Computed values

interstitial H near the interface of SiO2 on relaxed Si0.25Ge0.75(001), 5.7 Å into the amorphous SiO2 from interface 2, bonded to 1 O at charge +1, bonded to 1 Si at charge -1
functional: TASK
remark: one site in one model; one charge is only metastable; its depth differs with its charge; the same calculation in HSE06 missed its lab check
thermodynamic charge-state transition energy (+1/-1) from the valence band top of Si0.25Ge0.75: -0.20 eV
thermodynamic charge-state transition energy (0/-1) from the valence band top of Si0.25Ge0.75: -0.82 eV